First-principles data

Within PET-OMat-S (machine-learned potential), Ni3N2 (R-3c) is found to have a lowest optical phonon at the zone centre (negative if imaginary) of -71.12 cm⁻¹.
ordered Ba0.5Ca0.5Ag2GeS4 (No. 16) was studied in PET-OMAD-S (machine-learned potential), where its volume equals 21.8 Å³ per atom.
ordered LuSe0.8S0.2 (No. 139) was studied in PBEsol, where its volume equals 20.9 Å³ per atom.
Within PBEsol, In3AuAg (No. 10) is found to have a volume of 22.3 Å³ per atom.
HgGaCl4 (P-1) (at 2 GPa) was studied in r2SCAN+D3(BJ), where its volume equals 24.1 Å³ per atom.
Within PET-MAD-S 1.6 (machine-learned potential), PdSi2 (No. 58) is found to have a formation energy of -0.16 eV per atom.
Within mBEEF, Cr2HfN (No. 65) is found to have a volume of 12.0 Å³ per atom.
Nb5Ta2 (No. 139) (-2% equibiaxial strain in (001)) was studied in PBEsol, where its density of states within about 0.2 eV of the Fermi level equals 1.417 states/eV per atom, its energy relative to the unstrained cell equals 12.04 meV/atom and its mean in-plane stress, positive in tension equals -5.430 GPa.
CuNi2 (No. 164) (+1.5% (0001) biaxial strain, out-of-plane dimension fixed) was studied in LDA (VWN), where its magnetic moment equals 0.29 μB per atom.
Within r2SCAN, Pd4MnSc5 (No. 123) (opposite spins on successive (100) layers) is found to have a volume of 18.2 Å³ per atom.
Within r2SCAN+rVV10, TaS2 (No. 166) (-3% axial strain in the [11-20] direction) is found to have a density of states within about 0.2 eV of the Fermi level of 0.468 states/eV per atom and a mean Fermi velocity of 5.659 10⁵ m/s.
HfMn2MgO6 (No. 146) was studied in MACE-MPA-0 (machine-learned potential), where its bulk modulus equals 146 GPa.